Simulation summary

HSE06@PBE run on Bi₂SeTe₂, 2D sheet, -2% uniaxial strain in its plane, at right angles to a shortest lattice vector finished: calculated band gap = 1.50 eV
DFT-PBE run on Pt₂AuAg [No. 25], on the lattice of Ni2AuAg finished: calculated band gap = 0.00 eV
DFT-PBEsol run on ZrSnSe4, sheet, on the lattice of TiSnSe4 finished: mean distance to the nearest neighbour = 2.664 Å, height between the outermost atoms = 3.300 Å, mean distance from the Zr site to its 6 nearest neighbours = 2.666 Å
DFT-PBE run on V₂MnCoBi₂ [No. 160] finished: elastic constant C33 = 178.8 GPa, elastic constant C44 = 49.87 GPa
DFT (r2SCAN) run on Ge₂As₂S₂Te₃ [No. 8], on the lattice of Ge2Sb2S2Te3 (remark: doubtful: the gap is so narrow that the bands may be inverted) finished: mean electron effective mass = 0.29 m_e
DFT-PBE run on TiSiO4 [R3m] finished: formation energy = -2.90 eV/atom
hybrid DFT (HSE06) run on SbFeO₃ [No. 160], +1.5% uniaxial strain along [0001] finished: calculated band gap = 3.25 eV
DFT (r2SCAN) run on Zr₂Rh [No. 140], -2.25% biaxial strain in the (001) plane (remark: without LO-TO splitting) finished: highest zone-center phonon frequency = 202 cm-1
DFT-PBEsol run on AgCrSeTe [No. 160], +3% biaxial strain in the (0001) plane finished: volume = 23.2 Å³/atom
HSE06@PBE run on HfWO₅ [No. 31], -1.2% uniaxial strain along [100] finished: calculated band gap = 2.62 eV
DFT-PBE run on InGaAlN₃ [No. 44] (remark: doubtful) finished: mean electronic relative permittivity = 7.972, long-wavelength refractive index (mean over directions) = 2.824
DFT-PBE run on TaC [P63/mmc], started as NiAs type finished: density of states within about 0.2 eV of the Fermi level = 0.413 states/eV per atom